Computed values

rev-vdW-DF2//r2SCAN+rVV10 gives the reaction Zr(PEt3)* + PEt3(g) → Zr(PEt3)2* at a top Zr atom (originally bonded to 6 F; already out on the surface, 6.4 Å from its lattice site) on F-terminated m-ZrO2(-111) (18.0 F nm⁻²) (in a rebuilt form of the surface, 1.33 nm² cell) (remark: not checked against measurements; a state may be metastable; crowded by its periodic images; the surface has many rebuilt forms, and lower ones may exist; the surface is metastable, as it has a lower form) a ligand uptake energy (negative = exothermic) of -1.44 eV.
HSE06 predicts that an In dangling bond with two P and one O back bonds near the interface between HfO2 and In-terminated InP(001) (0.9 Å into the InP from interface 2, the lower cation-terminated (001) face of InP against HfO2, total charge +1, reaction: In-H → bare In + H in a nearby bond) (remark: one path at one site in one model; an end point may not be fully relaxed; more than one step, with one saddle converged; not checked against measurements) has a relative energy of the transition state, referenced to the neutral passivated site and an InP VBM hole of 0.14 eV.
B3LYP-D4/C-PCM gives the first intermediate in the aqueous cleavage of the Si-N bond of Si(CH3)(NH2)2-NHSiH3 (a cluster model of SiCN) by two HF (3 further explicit waters, etchant at 1 mol/L, its parts already together, associative path; at this point: adduct) a distance between the central Si and the leaving N of 1.763 angstrom, an internuclear separation R(Si–F) of the new bond of 1.734 angstrom and a ∠(new ligand–central atom–leaving group) of 90 degrees.
RPBE on rescaled PBEsol geometries predicts that the (553) surface of Ni in Fm-3m (unreconstructed, vicinal to (111)) (remark: not checked against measurements) has a surface formation energy of 1.9 J m⁻². Measurements on Ni (Fm-3m) find a mean surface energy of 2.28 J/m² (crystal-vapor).
r2SCAN molecular dynamics predicts that one impact of a neutral 50 eV Ar atom on H-terminated Si(111) with 7.8 H per nm² replaced by F (incident along the normal, aimed at a point 0.1 Å from the highest Si atom, on a line that passes 0.10 Å from F 1.6 Å above the top and 0.10 Å from Si at the top, slab at 0 K, depths below the host's highest atom, negative above it) (remark: one trajectory, not a mean) has a ΔE_pot(t = 283 fs) of 16.11 eV and a ΔE_pot(t = 492.8 fs) of 10.65 eV.
LAK on r2SCAN geometries predicts that an O atom (bonded to 3 Ga at 1.84 to 2.08 Å) (the lower in coupling of 2 such) in amorphous In-Ga oxide (In:Ga = 1:5) (defect-free, quenched sample 8) (remark: such values missed their lab check; a learned potential made the glass) has a C_Q (e²qQ/h) of ¹⁷O of 4.35 MHz.
rev-vdW-DF2 on r2SCAN+rVV10 geometries predicts that the reaction Ta-O + H2S → Ta-SH + H-O of one molecule with one Ta-O bond in amorphous Ta2O5 (at one 1.9 Å bond picked as typical, with the attacked Ta bonded to 6 O, and the leaving O to 2 Ta at an angle of 141° to the bond) (remark: not checked against measurements; a learned potential made the glass; other bonds change too; the search is unsure in glasses with a metal) has a relative energy ΔE of the reactant complex (free gas + empty glass = 0) of 1.79 eV.
r2SCAN predicts that gallium diffusion along the Σ5 (210)[001] symmetric tilt grain boundary in fcc copper (remark: this method missed its lab check) has a solute segregation energy from the preferred site in bulk copper (negative for binding) of -0.20 eV.
HSE06 predicts that a Si dangling bond (backed by two Si and one Ge, a model of the Pb1 centre) near the interface of SiO2 on Si0.5Ge0.5(001) coherently strained to Si (1.0 Å into the Si0.5Ge0.5 from interface 1, total charge 0, reaction: Si• + H2O → Si-OH + H) (remark: one path at one site in one model; the bonds that change differ from those named; the released atom ends up bonded, not free; an end point may not be fully relaxed; the products have a lower arrangement; the end differs between HSE06 and r2SCAN; not checked against measurements) has a reverse barrier of 1.22 eV and an energy of reaction (final minus initial state) of 0.57 eV.
harmonic transition-state theory on rev-vdW-DF2 predicts that Ru–ring bond cleavage in Ru(cyclo[CCHCHCHCH])(CH3)(CO)2* on Ru(0001) to give adsorbed Ru(CH3)(CO)2 and adsorbed cyclo[CCHCHCHCH] (remark: this method missed its lab check on barriers; a ligand is bound by another atom than usual; an adsorbate's ring lies on the surface, and has nearly left its metal) has a log10(k_f/s⁻¹) at 200 °C of 2.8, a log10(k_f/s⁻¹) at 300 °C of 4.5 and a log10(k_f/s⁻¹) at 400 °C of 5.8.
HSE06 on r2SCAN geometries predicts that an In atom (bonded to 5 O; 3.77 Å from the defect) at interstitial H (charge +1; as a hydroxyl; nearest metals In at 2.6 Å, Ga at 2.7 Å, In at 2.7 Å, In at 3.3 Å and In at 3.4 Å) in amorphous In-Ga-Zn oxide (In:Ga:Zn = 10:1:1) (remark: such values missed their lab check, which had only other elements; a learned potential made the glass; includes a lasting rearrangement of the glass) has a ¹¹⁵In NMR quadrupolar coupling parameter C_Q of 228 MHz.
r2SCAN gives Pt on Si's site in TiSi in Pnma a Bader charge on Pt of -2.28 e, a μ(Pt) of 0 μB, a trace of the relaxation volume tensor of 7.2 Å3, a closest Pt-Si contact of 2.38 angstrom and a closest Pt-Ti contact of 2.61 angstrom.
rev-vdW-DF2 gives Nb in place of one Si atom in the top plane of the Si-terminated MnP-type RhSi(011) surface (axes b < a < c) a h_Nb above the clean-surface top atomic plane of 0.50 angstrom, an off-centre displacement of the niobium atom of 0.51 angstrom, a shortest Nb–Rh distance of 2.51 angstrom, a shortest Nb–Si distance of 2.78 angstrom, a Bader charge on Nb of 1.07 e and a maximum displacement of the host atoms of 0.13 angstrom.
r2SCAN+rVV10 gives one H2O molecule in a-MgSiO3 (at one cell's bottleneck, in a ring of 2 Mg, 5 Si and 7 O atoms, centred 1.65 Å from the nearest atom of the undisturbed glass, closest contact H to O 1.65 Å) (remark: not checked against measurements; a learned potential made the glass; for the intact gas, which may also react with the glass; a lower path may be missing) a permeation barrier (highest point on the lowest-barrier path through the glass, relative to the free gas) of 0.52 eV, a diffusion barrier (highest point on the lowest-barrier path through the glass, relative to the lowest-energy site) of 1.97 eV and a change in the permeation barrier due to zero-point motion of 0.13 eV.
r2SCAN with half a core hole predicts that an O atom (neighbours Ga at 1.84 Å (which has 4 O), Ga at 1.86 Å (4 O), Ga at 1.94 Å (3 O); 3.18 Å from the defect) at an O vacancy (charge 0; the missing O was bonded to 2 Ga and 1 Zn; nearest metals Zn at 1.6 Å, Ga at 1.6 Å, Ga at 2.7 Å, Zn at 3.7 Å and Ga at 3.7 Å) in amorphous GaZnO_x (Ga/Zn = 1/1) (1 eV broadening, energy scale calibrated to ZnO's measured peak) (remark: not checked against measurements; a learned potential made the glass) has a cross section at the 1st of 2 maxima in the O K-edge NEXAFS spectrum of 1.24 Mb and a σ_peak (O K-edge, 2nd of 2 peaks) of 0.51 Mb.
LAK on r2SCAN geometries gives a Ga atom (neighbours O at 1.83, 1.84 and 1.85 Å; H at 1.65 Å; nearest metal Zn at 3.05 Å; 1.65 Å from the defect) at an O vacancy holding one H (charge -1; as H on metal; the missing O was bonded to 1 In and 2 Ga; nearest metals Ga at 1.9 Å, Ga at 1.9 Å, Zn at 3.0 Å, Ga at 3.1 Å and Ga at 3.2 Å) in a-In–Ga–Zn–O with cation ratio In:Ga:Zn = 1:2:1 (remark: such values missed their lab check; a learned potential made the glass; it may ionize in a larger cell; metals trap two of the electrons, and in HSE06 such forms are almost never as stable as charge +1; includes a lasting rearrangement of the glass) a ⁷¹Ga NMR quadrupolar coupling parameter C_Q of 10.6 MHz and a quadrupole asymmetry parameter η of 0.51.
rev-vdW-DF2 predicts that the reaction Mo(C6H6)2* + O* → Mo(cyclo[CCHCHCHCHCH])(C6H6)* + OH* on Mo(321) (remark: the barrier may be far too high, as the path may not begin at the reactant's lowest pose) has a change in forward activation energy on including zero-point energy of -0.16 eV.
HISS gives the point defect Pb_Mg in periclase (MgO) (net spin 0 μB at charge +2 and 1 μB at charge +1) (remark: such values missed their lab check) a PL FWHM (0 K, electron capture, initial charge +2) of 0.89 eV and a spectral width of the emission at T = 0 K (h⁺ capture, initial q = +1) of 0.81 eV.
r2SCAN+rVV10 gives the etch step (*O)2SiF2 + HF(g) + NH3(g) → (*O)SiF3 + *OH + NH3(g) (HF breaking the Si-O back bond, with NH3 as the proton's relay; once the site has reacted with 1 HF) on (10-10) α-quartz SiO2 bearing 7.6 vicinal OH groups per nm² (1.31 nm² cell) a final-state length of the newly formed Si–F bond of 1.58 angstrom and a final-state length of the newly formed O–H bond of 0.97 angstrom.
r2SCAN gives the O_Se–O_Se center in 2H-WSe2 (2H polytype, at the measured lattice, charge 0, D3h symmetry) an average distance between the other oxygen atom of the defect pair and 3 neighboring tungsten atoms of 2.067 angstrom, an average O–W bond length over 3 bonds to one of the two O atoms in the defect of 2.067 angstrom and a net μ_spin of 0 μB.
r2SCAN + one-dimensional multiphonon theory with HSE06 coupling gives the point defect Pb_Zr in monoclinic ZrO2 in P21/c (net spin 0 μB at charge 0 and 1 μB at charge -1) (remark: one charge is never the lowest (negative U); the host also self-traps holes; other routes probably dominate; such values missed their lab check badly, and real capture can be far faster) a hole-capture cross section of the -1 charge state at 300 K, direct multiphonon process of 2.2e-23 cm².
r2SCAN+rVV10 gives a C atom (in a molecule with no bond to the surface; bonded to H and 2 C; one of 4 alike) of intact adsorbed benzotriazole on β-Si3N4(0001) surface with 6.0 NH2 and 6.0 NH groups per nm² (coverage 0.67 per nm²) a C–H bond length of 1.08 angstrom, a smallest bonded C–C distance of 1.38 angstrom, a largest bond length d(C–C) of 1.40 angstrom and a vertical position with respect to the top non-H surface atom prior to adsorption of 4.0 angstrom.
r2SCAN+rVV10 gives single Mg atom on suspended single-layer GaSe with one V_Se in the top face (remark: this method missed its lab check; may not be converged; a lower state that displaces an atom of the sheet isn't counted) a binding energy at the most stable site, relative to the free atom (positive = bound) of 0.95 eV, an energy change on moving one Mg atom from the bulk to its most stable site of 0.86 eV and a ΔE_min (ref. adatom on pristine sheet) of -0.82 eV.
PBEsol on HSE06 geometries predicts that the point defect Y_Ge in alpha-quartz GeO2 in P3121 (charge 0, spin 1/2, about C1 symmetry, nucleus: Ge with 4 O at 1.74 Å, 3.69 Å from the atom with the most spin) (remark: a lower, rearranged state exists) has an integrated spin magnetization in the atom's Voronoi volume of 0.000 electrons.